Computed values

[optB88-vdW//rev-vdW-DF2] H-elimination step cyclo[C(CH₂CH₃)CH₂CH₂CH₂CH]* → cyclo[C(CH₂CH₃)CH₂CH₂CHCH]* + H* on an Ru(10-11) slab (remark: not checked against measurements): reaction energy at infinite separation of the adsorbed species = -0.47 eV
[rev-vdW-DF2] reaction Al(C2H5)(EtCp)* → Al(EtCp)* + C2H5* on Al/Co-terminated CoAl(110) (remark: this method puts whole depositions too far uphill; the program warned about an electronic state): reaction energy at infinite separation of the adsorbed species = 0.28 eV
[RPBE//rev-vdW-DF2] SiH₂Cl₂* → SiH₂Cl* + Cl* on Si-terminated C54-TiSi₂(111) with preadsorbed N(CH₃)₂ at 3.7 nm⁻², A = 1.36 nm² (remark: not checked against measurements; an adsorbed state may be short-lived; it may split as it lands; the layer rearranges into a higher form than its reference, and a lower one may exist): reaction energy at infinite separation of the adsorbed species = 0.48 eV
[RPBE//rev-vdW-DF2] reaction MoHCp(CO)* → MoCp(CO)* + H* on Mo(110) (remark: this method puts whole depositions too far uphill; close to its periodic image, so may depend on the cell's size): reaction energy at infinite separation of the adsorbed species = 0.70 eV
[r2SCAN+rVV10//rev-vdW-DF2] the reaction CH2NH2* → CH2NH* + H* on Al-terminated Al3Ti(110) (remark: not checked against measurements): reaction energy at infinite separation of the adsorbed species = 0.24 eV
[RPBE//rev-vdW-DF2] surface reaction MoO₂(NH)Cl(ads) → MoO₂(NH)(ads) + Cl(ads) on the Mo/N-terminated (001) plane of β-Mo₂N (remark: this method puts whole depositions too far uphill; the program warned about an electronic state): reaction energy at infinite separation of the adsorbed species = 0.08 eV
[r2SCAN+rVV10] W (110), bare, reaction MoCl5 → MoCl4* + Cl* at a full inhibitor layer of CF3COOH (bound by CF3COOH → C2OF3* + O* + ½ H2; 3.4 per nm²), less one molecule per cell,, supercell area of 1.48 nm² (remark: not checked against measurements): reaction energy to the adsorbed products, relative to the separated reactants = -3.19 eV
[RPBE//rev-vdW-DF2] the reaction Al(CH3)3Cl* + RhCl2* → Al(CH3)2Cl* + Rh(CH3)Cl2* on Rh(111) (remark: this method puts whole depositions too far uphill; a pose with a barely broken bond is lower): reaction energy at infinite separation of the adsorbed species = -0.76 eV